{"formula": "CuSn2CdO4", "sg": "Pmm2, orthorhombic", "case": "under 6 GPa pressure", "xc": "PBE+D3(BJ)", "V/N [Å³ per atom]": 14}
{"formula": "ordered Sn0.4Si0.6", "sg": "Imm2, orthorhombic", "case": "biaxially strained by -1% in the (100) plane", "xc": "LDA", "V/N [Å³ per atom]": 25}